Computed values

1. ordered In₀.₆₂₅Ga₀.₃₇₅Se₀.₆₂₅S₀.₃₇₅ (Pm), +1% biaxial strain in the (001) plane: PBE+D3 energy relative to the unstrained cell 1.429 meV/atom, mean in-plane stress, positive in tension 0.820 GPa